Computed values

compound & symmetry & case & method & result \\
\hline
Sb$_{4}$SiSe$_{8}$ & F$\bar{4}$3m & - & MS2 & ΔE$_{f}$ -0.3 eV/atom \\
YRh4Ge2 & P42/mnm & Cu substituting for Rh, 1 in 16 & DFT-r2SCAN & unit-cell edge length a 7.657 Å; lattice parameter c 3.837 Å; doped-site bond distance d$_{avg}$, averaged over the 9 nearest neighbours 2.643 Å; relative change in volume per atom -0.337 % \\